Computed values

RPBE run on Cu self-diffusion along the coincidence interface of Cu(111) with Ti-terminated TiN(111), domain-matched at 4:3 surface unit cells, 30° twist, TiN carrying strains of -2.4% and -2.4% (remark: the same calculation in r2SCAN missed its lab check; an idealized interface) finished: migration barrier of the Cu vacancy (along [-101]) = 0.30 eV, migration barrier of the Cu vacancy (along [1-21]) = 0.30 eV, migration barrier of the Cu self-interstitial (along [-101]) = 0.05 eV, migration barrier of the Cu self-interstitial (along [1-21]) = 0.05 eV